Calculated properties

DFT-r2SCAN predicts that intermetallic Sc₅Cu₂Bi in I4/mcm, No. 140 has an ε″ (interband, 0.5 eV) of 58, an ε″ (interband, 0.75 eV) of 50, an ε″ (interband, 1 eV) of 36, an ε″ (interband, 1.25 eV) of 24, an ε″ (interband, 1.5 eV) of 18 and an ε″ (interband, 2 eV) of 11.

r2SCAN+rVV10 predicts that the bismuth nickel telluride BiNiTe in P3m1, No. 156 has an ε″ (interband, 3 eV) of 10 and an ε″ (interband, 5 eV) of 6.9.

r2SCAN+rVV10 gives the strontium tin antimonide Sr₂SnSb₂ in P4/mbm, No. 127 an ε″ (interband, 0.5 eV) of 26, an ε″ (interband, 0.75 eV) of 17, an ε″ (interband, 1 eV) of 16, an ε″ (interband, 1.25 eV) of 14, an ε″ (interband, 1.5 eV) of 18 and an ε″ (interband, 2 eV) of 14.

DFT-r2SCAN predicts that intermetallic VRh₅ in Cmmm, No. 65 has an ε″ (interband, 3 eV) of 20 and an ε″ (interband, 5 eV) of 4.8.

DFT-r2SCAN gives Zr3Ir2PdZnAl2 in Amm2 an ε″ (interband, 0.5 eV) of 101, an ε″ (interband, 0.75 eV) of 33, an ε″ (interband, 1 eV) of 24, an ε″ (interband, 1.25 eV) of 22, an ε″ (interband, 1.5 eV) of 21 and an ε″ (interband, 2 eV) of 26.

DFT-r2SCAN gives intermetallic YMo₂Al₄ in I4/mmm, No. 139 an ε″ (interband, 0.5 eV) of 49, an ε″ (interband, 0.75 eV) of 41, an ε″ (interband, 1 eV) of 29, an ε″ (interband, 1.25 eV) of 24, an ε″ (interband, 1.5 eV) of 21 and an ε″ (interband, 2 eV) of 17.

DFT-r2SCAN predicts that LaPd2GeP in I4mm has an ε″ (interband, 0.5 eV) of 17, an ε″ (interband, 0.75 eV) of 29, an ε″ (interband, 1 eV) of 22, an ε″ (interband, 1.25 eV) of 16, an ε″ (interband, 1.5 eV) of 14 and an ε″ (interband, 2 eV) of 15.

DFT-r2SCAN predicts that Pt2Au7 in P-62m has an ε″ (interband, 0.5 eV) of 53, an ε″ (interband, 0.75 eV) of 45, an ε″ (interband, 1 eV) of 30, an ε″ (interband, 1.25 eV) of 21, an ε″ (interband, 1.5 eV) of 15 and an ε″ (interband, 2 eV) of 16.

DFT-r2SCAN gives intermetallic Sc₃Ni₃Zn₈ in Immm, No. 71 an ε″ (interband, 0.5 eV) of 104, an ε″ (interband, 0.75 eV) of 68, an ε″ (interband, 1 eV) of 44, an ε″ (interband, 1.25 eV) of 33, an ε″ (interband, 1.5 eV) of 27 and an ε″ (interband, 2 eV) of 16.

DFT-r2SCAN predicts that Ti₆CO₂N₃ in C2/m, No. 12 has an ε″ (interband, 0.5 eV) of 83, an ε″ (interband, 0.75 eV) of 55, an ε″ (interband, 1 eV) of 51, an ε″ (interband, 1.25 eV) of 33, an ε″ (interband, 1.5 eV) of 19 and an ε″ (interband, 2 eV) of 8.7.

DFT-r2SCAN predicts that the hafnium titanium carbide HfTiC in C2/m, No. 12 has an ε″ (interband, 0.5 eV) of 46, an ε″ (interband, 0.75 eV) of 36, an ε″ (interband, 1 eV) of 26, an ε″ (interband, 1.25 eV) of 20, an ε″ (interband, 1.5 eV) of 20 and an ε″ (interband, 2 eV) of 15.

DFT-r2SCAN gives intermetallic Ti₄Zn₂In₅ in P2/m, No. 10 an ε″ (interband, 0.5 eV) of 52, an ε″ (interband, 0.75 eV) of 41, an ε″ (interband, 1 eV) of 38, an ε″ (interband, 1.25 eV) of 31, an ε″ (interband, 1.5 eV) of 26 and an ε″ (interband, 2 eV) of 19.

DFT-r2SCAN predicts that intermetallic Ti₂RuPt in P4/mmm, No. 123 has an ε″ (interband, 0.5 eV) of 54, an ε″ (interband, 0.75 eV) of 34, an ε″ (interband, 1 eV) of 27, an ε″ (interband, 1.25 eV) of 21, an ε″ (interband, 1.5 eV) of 20 and an ε″ (interband, 2 eV) of 21.

DFT-r2SCAN gives intermetallic YCo₃Zn₂ in P6/mmm, No. 191 an ε″ (interband, 3 eV) of 12 and an ε″ (interband, 5 eV) of 5.7.

DFT-r2SCAN gives YSc2Ga6 in P6/mmm an ε″ (interband, 3 eV) of 17 and an ε″ (interband, 5 eV) of 9.5.

DFT-r2SCAN gives Pd7Pt2In3 in Fmmm an ε″ (interband, 3 eV) of 10 and an ε″ (interband, 5 eV) of 5.4.

r2SCAN+rVV10 gives the yttrium indium hafnium telluride Y₃In₃HfTe₈ in R-3m, No. 166 an ε″ (interband, 3 eV) of 11 and an ε″ (interband, 5 eV) of 11.

DFT-r2SCAN gives Rh4Zn5Ge in C2/m an ε″ (interband, 3 eV) of 11 and an ε″ (interband, 5 eV) of 9.1.

r2SCAN+rVV10 predicts that CaTeSe2 in P4/mmm has an ε″ (interband, 0.5 eV) of 27, an ε″ (interband, 0.75 eV) of 6.2, an ε″ (interband, 1 eV) of 2.3, an ε″ (interband, 1.25 eV) of 1.2, an ε″ (interband, 1.5 eV) of 0.67 and an ε″ (interband, 2 eV) of 0.25.

r2SCAN+rVV10 gives the strontium zinc tin nitride Sr₂ZnSnN in P2₁/m, No. 11 an ε″ (interband, 0.5 eV) of 9.2, an ε″ (interband, 0.75 eV) of 7.7, an ε″ (interband, 1 eV) of 7.2, an ε″ (interband, 1.25 eV) of 2.9, an ε″ (interband, 1.5 eV) of 4.9 and an ε″ (interband, 2 eV) of 8.1.

DFT-r2SCAN predicts that CaAgSi in P-6m2 has an ε″ (interband, 3 eV) of 11 and an ε″ (interband, 5 eV) of 7.1.

DFT-r2SCAN gives intermetallic SrAg₂ in Imma, No. 74 an ε″ (interband, 3 eV) of 4.5 and an ε″ (interband, 5 eV) of 3.7.

r2SCAN+rVV10 predicts that the barium yttrium magnesium selenide Ba₃Y₃MgSe₈ in R-3m, No. 166 has an ε″ (interband, 3 eV) of 1.1 and an ε″ (interband, 5 eV) of 5.7.

DFT-r2SCAN gives TaSeS2 in Pnma an ε″ (interband, 3 eV) of 5.5 and an ε″ (interband, 5 eV) of 9.5.

DFT-r2SCAN predicts that Sc₆GeSi₂Se₃ in C2/m, No. 12 has an ε″ (interband, 3 eV) of 10 and an ε″ (interband, 5 eV) of 7.8.

DFT-r2SCAN gives intermetallic CuAg₄Ga₂ in Cmmm, No. 65 an ε″ (interband, 3 eV) of 7.3 and an ε″ (interband, 5 eV) of 4.2.

DFT-r2SCAN gives intermetallic ZnGa₈ in I4/mmm, No. 139 an ε″ (interband, 0.5 eV) of 170, an ε″ (interband, 0.75 eV) of 109, an ε″ (interband, 1 eV) of 77, an ε″ (interband, 1.25 eV) of 66, an ε″ (interband, 1.5 eV) of 47 and an ε″ (interband, 2 eV) of 16.

r2SCAN+rVV10 predicts that intermetallic NiAu₂Bi₄ in R-3m, No. 166 has an ε″ (interband, 3 eV) of 12 and an ε″ (interband, 5 eV) of 4.3.

r2SCAN+rVV10 predicts that Ba4BiP in P4/mmm has an ε″ (interband, 3 eV) of 10 and an ε″ (interband, 5 eV) of 6.5.

DFT-r2SCAN gives intermetallic Mg₆Ag₅ in Immm, No. 71 an ε″ (interband, 3 eV) of 4.4 and an ε″ (interband, 5 eV) of 2.0.

DFT-r2SCAN gives Ba₄CaSb₃O₁₂ in Im-3m, No. 229 an ε″ (interband, 3 eV) of 0.00 and an ε″ (interband, 5 eV) of 1.6.

DFT-r2SCAN gives intermetallic MgTiAu₂ in Fm-3m, No. 225 an ε″ (interband, 0.5 eV) of 44, an ε″ (interband, 0.75 eV) of 45, an ε″ (interband, 1 eV) of 26, an ε″ (interband, 1.25 eV) of 18, an ε″ (interband, 1.5 eV) of 15 and an ε″ (interband, 2 eV) of 12.